First-principles data

## Zn3(AsO4)2·4H2O (P-1)
GW (G0W0 from r2SCAN) results
calculated band gap: 6.35 eV

## lanthanum nickel arsenide (La2Ni3As4) (P-4m2)
HSE06 results
calculated band gap: 0.00 eV

## MnGe2I6 (P-31m)
HSE06 results
calculated band gap: 3.03 eV

## titanium vanadium indium carbide (Ti2V4In3C3) (C2/c)
r2SCAN results
calculated band gap: 0.00 eV

## C10H14CuO4 (P21/c)
HSE06 results
calculated band gap: 3.69 eV

## Ga2Sn (P63/mmc)
r2SCAN results
calculated band gap: 0.00 eV

## Fr2LiIr(CN)6 (Fm-3m)
HSE06 results
calculated band gap: 6.42 eV

## potassium calcium thorium oxide (K2CaThO4) (P2/m)
r2SCAN results
calculated band gap: 4.06 eV

## neptunium titanium oxide (NpTi2O6) (C2/m)
HSE06 results
calculated band gap: 3.43 eV

## thallium copper hafnium selenide (TlCuHfSe3) (Cmcm)
HSE06 results
calculated band gap: 1.25 eV

## KZn(HPO4)(H2PO4)·H2O (P-1)
HSE06 results
calculated band gap: 6.52 eV

## K2UBrCl6 (P1)
r2SCAN+U results
calculated band gap: 0.89 eV